1. Ni(111)/wz-ZnO(0001)/Ni(111) heterostructure under short-circuit conditions, thickness = 8 cation planes, misfit strain applied to the fcc Ni electrodes, abrupt interfaces and a single domain assumed: r2SCAN+rVV10 (remark: not checked against measurements; a band edge is near the Fermi level in r2SCAN+rVV10, so carriers may spill into the film) normal component of the electric field within the film (negative if directed against the polarisation) 4.6 MV/cm